PBEsol on r2SCAN geometries gives an extra In atom in amorphous SiO2 with one OH group to six Si (charge +2, Fermi level at mid-gap, mean over cells' lowest sites) (remark: not checked against measurements; the glass is a bond-switching model) a formation energy with μ_In = E(bulk In) of 3.07 eV and an E$_{sol}$ (ref. free In atom) of 0.35 eV.
DD-RSH-CAM predicts that a substitutional germanium impurity at the aluminum site (Ge$_\text{Al}$) in AlAs (remark: a lower state may be missing; this method missed its lab check) has a (+/0) level relative to the valence band maximum of 1.96 eV and a (+/0) level's depth below the conduction band minimum of 0.27 eV.
RPBE on r2SCAN geometries predicts that an extra Sn atom in amorphous Ru37Ta37N26 (relaxed from the largest voids, mean over sites) (remark: the same calculation in r2SCAN missed its lab check; a learned potential made the glass; other atoms move most in some hops; single hops understate the barrier to diffusion) has a minimum single-hop barrier of 2.18 eV and a solution energy at the transition state of the lowest-barrier hop (bulk Sn reference) of 4.04 eV.
DFT (r2SCAN) predicts that tetragonal (P42/nmc) ZrO$_{2}$ doped with 6.25 at.% Ti (cation basis) (film constrained in plane to the (111) net of the polar phase, biaxially strained by 0%, own lowest-energy orientation, alloy modeled by one Zr$_{30}$Ti$_{2}$O$_{64}$ SQS) (remark: the same calculation in r2SCAN+rVV10 missed its lab check; the tetragonal cell is distorted, and is tetragonal only on average) has an average low-frequency dielectric constant at constant strain of 60.0, a clamped out-of-plane static dielectric constant, with the fourfold axis tilted about 55° from the normal of 40.7, a smallest principal static relative permittivity, strain-clamped of 18.6, an intermediate principal component of the static permittivity tensor (clamped) of 48.9 and a largest principal static dielectric constant at fixed strain of 112.6.
LAK + Boltzmann transport with a constant mean free path predicts that tetragonal BaCu$_{8}$As$_{4}$ [I4/m] (structure optimized with r2SCAN) (remark: not checked against measurements) has a three-axis average of the transverse orbital MR at a field-mean free path product of 100 T nm of 2.5 %, a three-axis average of the transverse orbital MR at a field-mean free path product of 1000 T nm of 56 %, an orbital magnetoresistance with field parallel to current (average of three axes, B times mean free path = 100 T nm) of 1.4 % and an orbital magnetoresistance with field parallel to current (average of three axes, B times mean free path = 1000 T nm) of 24 %.
DFT (r2SCAN) gives an O atom (neighbours Ga at 1.87 Å (which has 4 O), Zn at 1.94 Å (4 O), In at 2.07 Å (3 O); 3.43 Å from the defect) at an O vacancy (charge +1; the missing O was bonded to 1 In, 1 Ga and 2 Zn; nearest metals In at 1.6 Å, Zn at 2.3 Å, Zn at 2.5 Å, Ga at 2.7 Å and Zn at 3.5 Å) in amorphous In-Ga-Zn-O (In:Ga:Zn = 1:1:2) (remark: a learned potential made the glass; this form is never the stable one in HSE06) a N$_{s}$↑ − N$_{s}$↓ in the atom's PAW sphere of 0.003 electrons and a l = 1 projected spin population in the atom's PAW augmentation sphere of 0.061 electrons.
ωB97M-V//ωB97X-D3(BJ) predicts that the gas-phase dissociation Sn(tBu)(NMe2)2 → Sn(NMe2)2 + tBu (remark: not checked against measurements) has a 0 K bond dissociation energy of 0.58 eV.
PBEsol on rescaled r2SCAN geometries gives a free-standing 0.19 nm thick (100) film of Mo3Al [Pm-3n] (1 atomic layer, both faces Al/Mo-terminated) (remark: functionals differ widely on its moments) a maximum magnetic moment per atomic site of 0.52 μB, a min. on-site moment μ$_{min}$ (negative if antiparallel to μ$_{max}$) of -0.52 μB and a sum of local magnetic moments per 3-atom cell of 0.00 μB.
scalar-relativistic r2SCAN predicts that the P–Ti pair (neutral atoms, isolated) (screened-to-unscreened ratio of the internuclear potential, for the lowest state found) (remark: not checked against measurements; r2SCAN's free Ti atom has a configuration that isn't the lowest in CCSD(T)) has a Coulomb screening function at an internuclear distance of 0.8 Å of 0.0309, a Coulomb screening function at an internuclear distance of 0.9 Å of 0.0215, a Coulomb screening function at an internuclear distance of 1 Å of 0.0146, a Coulomb screening function at an internuclear distance of 1.1 Å of 0.00996, a Coulomb screening function at an internuclear distance of 1.2 Å of 0.00688 and a Coulomb screening function at an internuclear distance of 1.3 Å of 0.00460.
harmonic transition-state theory on r2SCAN+rVV10//rev-vdW-DF2 predicts that the reaction Ta((CH3)3CN)(N(CH3)2)3* + H* → Ta((CH3)3CN)(N(CH3)2)2* + HN(CH3)2* on Al-terminated Al3Ta(110) (remark: the same calculation in rev-vdW-DF2 missed its lab check on barriers) has a log10 of the forward rate constant in s⁻¹ at 200 °C, per site at unit coverages of 1.9, a log10 of the forward rate constant in s⁻¹ at 300 °C, per site at unit coverages of 4.1, a log10 of the forward rate constant in s⁻¹ at 400 °C, per site at unit coverages of 5.7 and a log10 of the reverse rate coefficient in s⁻¹ per surface site at 300 °C, for unit coverages of the reacting species of -2.6.
hybrid DFT (HSE06) gives wurtzite ZnO with 4.17% Na and 4.17% Y on the cation sublattice (zero pressure, one Zn$_{44}$Na$_{2}$Y$_{2}$O$_{48}$ SQS) (remark: not checked against measurements) a kt² of 10.8 %.
r2SCAN+rVV10 predicts that a full inhibitor layer of 1,2-ethanedithiol (bound by ethanedithiol + OH* → C2H5S2* + H2O) on a-HfO$_{2}$ with an OH site density of 6.7 sites/nm² (1.19 nm² slab cell, inhibitor loading 3.3 molecules/nm²) (remark: one patch of a glass that a learned potential made; the full layer is unfavourable at 200 °C and 100 Pa) has a slab HOMO energy vs. vacuum of -5.27 eV and a lowest unoccupied state of the slab, referenced to vacuum of -1.70 eV.
LAK ΔSCF on r2SCAN geometries predicts that a Ga atom (neighbours O at 1.81, 1.82 and 1.84 Å; H at 1.65 Å; nearest metal In at 3.10 Å; 1.65 Å from the defect) at an O vacancy holding one H (charge +1; as H on metal; the missing O was bonded to 1 In, 1 Ga and 1 Zn; nearest metals Ga at 1.8 Å, In at 2.0 Å, Zn at 2.8 Å, In at 3.4 Å and Zn at 3.7 Å) in amorphous In-Ga-Zn oxide (In:Ga:Zn = 5:1:6) (remark: not checked against measurements; a learned potential made the glass; without the cell's charged background, about 0.2 eV higher per unit of positive charge) has a core-electron binding energy shift ΔCEBE of Ga 2p from the Ga mean in the defect-free film of 0.44 eV.
DFT (r2SCAN) predicts that an In atom (bonded to 5 O; 2.52 Å from the defect) at interstitial H (charge -1; as a hydroxyl; nearest metals Zn at 2.4 Å, Zn at 2.5 Å, In at 2.5 Å, In at 2.9 Å and In at 3.3 Å) in amorphous In-Ga-Zn-O (In:Ga:Zn = 5:1:3) (remark: not checked against measurements; a learned potential made the glass; it may ionize in a larger cell; metals trap two of the electrons, and in HSE06 such forms are almost never as stable as charge +1; includes a lasting rearrangement of the glass; without the cell's charged background, about 0.2 eV higher per unit of positive charge; with the core hole its sign may differ) has an initial-state chemical shift of the In 1s binding energy from its mean in the defect-free film of 0.38 eV and an initial-state In 1s core-level shift (CLS) from the same atom's binding energy in the pristine structure of 0.21 eV.
HSE06 on r2SCAN+rVV10 geometries predicts that Sc-doped polar orthorhombic Hf$_{0.5}$Zr$_{0.5}$O$_{2}$ (Pca2₁) with Sc on 6.25% of cation sites and charge-compensating vacancies on 1.56% of O sites ((001) layer under equibiaxial strain of -2%, one Hf$_{15}$Zr$_{15}$Sc$_{2}$O$_{63}$ special quasi-random cell, domain-wall-free polarization reversal through the tetragonal phase) (remark: not checked against measurements) has a ferroelectric switching energy barrier of 44.2 meV per formula unit.
LAK predicts that cubic Cu$_{2}$ScAl [Fm$\bar{3}$m] (remark: not checked against measurements) has a Fermi surface area (both spin channels included) of 23.7 Å⁻², an average Fermi velocity of 6.70 ×10⁵ m/s and a g(E$_{F}$), electronic density of states per atom at the Fermi level of 0.351 states/(eV atom).
transition-state theory on ωB97M-V//PBE0-D3(BJ) predicts that the gas-phase reaction BH2(NiPr2) → BH3 + iPrN=CMe2 (remark: not checked against measurements; the saddle lies below the separated products) has a log10[k∞(200 °C)/s⁻¹] of -7.3, a log10[k∞(300 °C)/s⁻¹] of -3.6 and a log10[k∞(400 °C)/s⁻¹] of -1.0.
DFT (r2SCAN) predicts that an O atom (neighbours Zn at 1.93 Å (which has 3 O), Zn at 1.93 Å (4 O), Zn at 1.99 Å (4 O), Zn at 2.27 Å (4 O); 2.51 Å from the defect) at interstitial H (charge 0; as H on metal; nearest metals Zn at 1.7 Å, Zn at 1.9 Å, Ga at 2.9 Å, Zn at 3.6 Å and Ga at 3.7 Å) in amorphous Ga-Zn oxide (Ga:Zn = 1:2) (remark: a learned potential made the glass; the structure isn't a minimum in HSE06; this form is never the stable one in HSE06) has an isotropic hyperfine interaction constant of the ¹⁷O nucleus of -31.0 MHz, a smallest-magnitude principal value of the ¹⁷O hyperfine tensor of -9.5 MHz, a ¹⁷O hyperfine principal value (intermediate in magnitude) of -10.1 MHz and an oxygen-17 principal hyperfine parameter A of largest magnitude of -73.3 MHz.
r2SCAN on r2SCAN+rVV10 geometries gives a free-standing α-Al$_{2}$O$_{3}$(11$\bar{2}$0) thin film (corundum, R$\bar{3}$c, 6 cation layers) (HF adsorbed on both surfaces at 4 per 36 Å² each, indexed to lattice parameters 4.8, 4.8 and 13.0 Å) (remark: not checked against measurements) a γ$_{surf}$ (mean of both faces, relative to the crystal and free HF at 0 K) of -1.35 J/m², a formation energy from bulk corundum (α, R$\bar{3}$c) and free HF molecules at 0 K of -250.3 meV per cation and a binding energy per adsorbed HF relative to the pristine film (negative for favorable binding) of -2.021 eV.
r2SCAN-D4//ωB97X-D3(BJ) gives gaseous Sc(SH)3 (name: tris(sulfanyl)scandium) (remark: not checked against measurements) a vertical IE of 9.28 eV, a first adiabatic ionization energy of 8.78 eV, an electron affinity at the fixed neutral geometry of 1.19 eV, an adiabatic electron affinity (AEA) of 1.50 eV and an anion VDE of 1.74 eV.
LAK on r2SCAN geometries gives an O atom (bonded to 2 In and 1 Ga; 3.13 Å from the defect) at interstitial H (charge +1; as a hydroxyl; nearest metals Ga at 2.3 Å, In at 2.5 Å, In at 2.5 Å, Ga at 2.7 Å and Ga at 2.9 Å) in amorphous indium-gallium oxide (1:2 In:Ga) (remark: such values missed their lab check; a learned potential made the glass; the sign means little, as η is near 1) an oxygen-17 quadrupolar coupling C_Q of 4.45 MHz.
RPBE gives an O vacancy near the interface of nitrided SiO2 on Si(001) (1.1 Å into the Si from interface 1, total charge 0, reaction: Si-Si + H2 → Si-H + H-Si) (remark: one path at one site in one model; not checked against measurements) an initial-state energy on the reaction path, measured from the bare neutral site and isolated H$_{2}$ of 0.91 eV, a saddle-point energy relative to the neutral site and H$_{2}$ at infinite separation of 2.71 eV and an E$_{FS}$ − E(site⁰) − E(H$_{2}$, gas) of 1.27 eV.
scalar-relativistic Hartree-Fock gives the Sc–W pair (neutral atoms, isolated) (lowest-lying state found, unrestricted orbitals) (remark: unlike r2SCAN's) a twice the total spin projection (2S_z) at 1.4 Å of 3, a twice the total spin projection (2S_z) at 1.5 Å of 3 and a twice the total spin projection (2S_z) at 1.6 Å of 3.
DFT (r2SCAN) predicts that the Σ83 (119)[1-10] symmetric tilt grain boundary in rock-salt TaC (remark: not checked against measurements) has a work of separation, W$_{sep}$ of 2.22 J/m².
DFT (r2SCAN) gives Cu substituting for Ir at the Σ3 (111)[1$\bar{1}$0] symmetric tilt grain boundary in IrAl with the CsCl structure (replacing the most tightly squeezed iridium atom, one solute atom for every 0.62 nm²) (remark: not checked against measurements) a segregation energy relative to a substitutional site in bulk IrAl (negative = favorable segregation) of 0.24 eV.
r2SCAN+rVV10 predicts that the reaction Si-F + HCl → Si-Cl + HF of one molecule with one Si-F bond in 7 at.% F-doped silica glass (SiOF) modeled as Si$_{36}$F$_{8}$O$_{68}$ (at one 1.58 Å bond picked for a low transition state, with the attacked Si bonded to F at 1.58, O at 1.60, O at 1.61 and O at 1.61 Å, and the leaving F to 1 Si, in the product) (remark: the glass is a bond-switching model) has a Si–Cl distance (attacked atom to the molecule's Cl) of 2.02 Å.
r2SCAN-D4/SMD//B3LYP-D4 predicts that the aqueous reaction H2O + H8OSi4 (SMILES O[SiH]1[SiH2][SiH2][SiH2]1) → SiH(OH)2(SiH2SiH2SiH3) (1 mol dm⁻³ in pure water, undissociated forms, no explicit solvent) (remark: checked against only a few measurements) has a Gibbs free energy change for the reaction at 25 °C of -122.5 kJ mol⁻¹.
transition-state theory on ωB97M-V//r2SCAN+rVV10 predicts that the reaction O-H* + SiPh(OMe)3 → O-Si(OMe)3* + C6H6 (first ligand exchange) on α-cristobalite SiO2(101) with 4.9 single silanols per nm² (1.63 nm² cell) (remark: r2SCAN+rVV10 missed its lab check on barriers) has a log k (base 10, s⁻¹) referenced to the adsorbed state, T = 100 °C of -11.4, a log k (base 10, s⁻¹) referenced to the adsorbed state, T = 200 °C of -6.3, a log k (base 10, s⁻¹) referenced to the adsorbed state, T = 300 °C of -3.0 and a log k (base 10, s⁻¹) referenced to the adsorbed state, T = 400 °C of -0.6.
DFT (r2SCAN) predicts that an O atom (bonded to 4 In; 3.79 Å from the defect) at an O vacancy holding two H (charge 0; as two H on metals; the missing O was bonded to 4 In; nearest metals In at 1.8 Å, In at 2.4 Å, In at 2.5 Å, In at 3.1 Å and In at 3.7 Å) in amorphous In2O3 (remark: such values missed their lab check; a learned potential made the glass) has an oxygen-17 quadrupolar coupling C_Q of -2.71 MHz and a quadrupole asymmetry parameter η of 0.37.
DLPNO-CCSD(T)/CBS//B3LYP-D4 plus ωB97M-V/SMD solvation gives the aqueous cleavage of the Ge-Ge bond of GeH3-GeH3 (a cluster model of germanium) by F⁻ (3 extra explicit H2O, [etchant] = 1 M, direct route, no adduct) (remark: this method missed its lab check; no saddle was found, so a constrained structure stands in for it) a relative Gibbs free energy of TS1 (Ge-F bond making, Ge-Ge bond breaking, 25 °C, separated reactants = 0) of 141.7 kJ mol⁻¹ and a G$_{rel}$(TS2) at 25 °C (Ge–O bond making, isolated reactants = 0) of 145.5 kJ mol⁻¹.
r2SCAN+rVV10 gives single Bi atom on free-standing graphene with a six-atom vacancy (one ring removed) whose 6 edge atoms are substituted by O (remark: this method missed its lab check; the top is a crossing of two electronic states) a saddle-point energy for permeation relative to the free atom of 1.14 eV, an energy relative to bulk Bi at the transition state for passing through of 3.69 eV and an energy change from an adatom on the pristine sheet to the transition state for crossing the sheet of 1.32 eV.
LDA on r2SCAN geometries predicts that slip by 1/3[-12-10] on (10-10) in InN [P63mc] (between atomic planes 2.05 Å apart, with 10×10²⁰ free holes per cm³) (remark: not checked against measurements) has an unstable stacking-fault energy, relaxed only along the normal of 1468 mJ/m².